Simulation summary

HSEsol predicts that cesium dititanate (space group C2/m, monoclinic) has a calculated bandgap of 5.3 eV.
HSE06 hybrid DFT gives Li5ZnSnSb (space group R3m) a calculated bandgap of 0.2 eV.
r2SCAN+rVV10 gives B11C58N11 (space group Pm, monoclinic) a calculated bandgap of 0.2 eV.
HSE06 hybrid DFT predicts that K4BeSb2 (potassium beryllium antimonide) (space group R-3m, rhombohedral) has a calculated bandgap of 1.6 eV.
HSE06 hybrid DFT gives BaMnO2 (space group I-42d) a calculated bandgap of 2.9 eV.
DFT (PBE) predicts that K4EuSi2Te6 (space group R3, rhombohedral) has a calculated bandgap of 0.6 eV.
r2SCAN+rVV10 gives ZnCo4S5 (space group Cmc21) a calculated bandgap of 0.4 eV.
r2SCAN meta-GGA predicts that Th2NH3 (space group P-3m1) has a calculated bandgap of 0.0 eV.